Ca5Mg3Cl16 (Cm) by r²SCAN+rVV10 → ΔH_f -2.56 eV atom⁻¹
NaMn2Te4 (R-3m) by r²SCAN+rVV10 → ΔH_f -0.57 eV atom⁻¹
Bi3W2SbO12 (P1) by DFT-r2SCAN → ΔH_f -1.83 eV atom⁻¹
Y4NiRh (C2/c) by DFT-r2SCAN → ΔH_f -0.40 eV atom⁻¹
Y3Mg3RhPtCu (P-6) by DFT-r2SCAN → ΔH_f -0.63 eV atom⁻¹
TaCu5 (P4/mmm) by DFT-r2SCAN → ΔH_f 0.07 eV atom⁻¹
TlHg2InF8 (P-1) by DFT-r2SCAN → ΔH_f -2.02 eV atom⁻¹
MgNiMoO(PO4)2 (Pnma) by r²SCAN+U → ΔH_f -2.33 eV atom⁻¹
Y2IrTe (R-3m) by r²SCAN+rVV10 → ΔH_f -1.15 eV atom⁻¹
PbZnVO4(OH) (Pnma) by DFT-r2SCAN → ΔH_f -1.92 eV atom⁻¹
C16H14Cl3N3O (P-1) by r²SCAN+rVV10 → ΔH_f -0.14 eV atom⁻¹
K7O2I2Cl (I4/mmm) by r²SCAN+rVV10 → ΔH_f -1.56 eV atom⁻¹
RbAuH (Cmmm) by r²SCAN+rVV10 → ΔH_f -0.25 eV atom⁻¹
Fe6RhPt (P4/mmm) by DFT-r2SCAN → ΔH_f -0.16 eV atom⁻¹
TiTa4Nb (P-3m1) by DFT-r2SCAN → ΔH_f 0.03 eV atom⁻¹
Ba6AsS2Br3 (C2/m) by r²SCAN+rVV10 → ΔH_f -2.11 eV atom⁻¹